Crystal & Symmetry & Method & Absorption of a small sphere in water (400 to 700 nm) [μm²/μm³] & Absorption of a small sphere in water (700 to 1350 nm) [μm²/μm³] \\
\hline
YbPdGa & Pnma & r2SCAN & 24 & 4.7 \\
YMg$_2$Ag$_2$Sn$_2$ & R$\bar{3}$m & r2SCAN & 10 & 5.0 \\
V$_2$Au$_3$ & P4/nmm & r2SCAN & 11 & 5.1 \\
Mg$_3$Ir$_3$CuGa$_2$ & P$\bar{6}$2m & r2SCAN & 17 & 6.2 \\
PdSn4P2 & P2/m & r2SCAN+rVV10 & 12 & 5.7 \\
Hf$_4$Rh$_5$In & P4/mmm & r2SCAN & 16 & 7.1 \\
Hf$_3$TaC$_4$ & R$\bar{3}$m & r2SCAN & 13 & 11 \\
BaAuAlGe$_2$ & I4mm & r2SCAN & 19 & 5.5 \\
ordered Ba$_{0.5}$Ca$_{0.5}$MgAg$_2$ & R$\bar{3}$m & r2SCAN & 44 & 4.5 \\
Cr3Mn & P4/mmm & r2SCAN & 9.3 & 5.0 \\
tetragonal GaTcTi$_2$ & P4/mmm, No. 123 & r2SCAN & 7.4 & 3.3 \\
Y2Ni2Pt & Immm & r2SCAN & 15 & 5.9 \\